Simulation summary

HSE predicts that H interstitial defect in the vicinity of the orthorhombic Hf0.5Zr0.5O2(100)/a-Al2O3 interface (depth 0.2 Å in o-Hf0.5Zr0.5O2 (from interface 2), 1 O neighbours at q = +1, 1 Al neighbours at q = -1) (remark: one site in one model; a metastable level; the H stays a proton, with its electrons on the stack's own atoms; its depth differs with its charge; this method missed its lab check) has a transition level above valence band of orthorhombic Hf0.5Zr0.5O2 (0/-1) of 2.50 eV, a transition level below conduction band of orthorhombic Hf0.5Zr0.5O2 (0/-1) of 3.07 eV, a transition level above valence band of amorphous Al2O3 (0/-1) of 2.02 eV and a transition level below conduction band of amorphous Al2O3 (0/-1) of 3.42 eV.